## RhAl (space group Pm-3m, no. 221), Co dopant on a Rh site (CoRh)
PBEsol on r²SCAN geometries results
μ(Co): 0 μ_B

## Ru (space group P63/mmc, no. 194), cobalt as a solute on the (0001) face, unreconstructed, with the A step (close-packed, with a square microfacet), on the vicinal (01-19) surface with terraces 10.5 Å wide on average, between A and B steps in turn, one Co per 8.1 Å of step, with Co in place of a top-layer Ru atom at the step's foot
RPBE on rescaled PBEsol geometries results
μ(Co): 1.3 μ_B